Simulation summary

At the SevenNet-0 (machine-learned potential) level, As substituting for Se in Pb2SeTe (R3m) (1 in 7) shows a substitution energy of 1.23 eV.
According to PET-OMat-S (machine-learned potential), As on the S site (AsS) in laurite (RuS2) (1 in 16) has a substitution energy of 0.67 eV.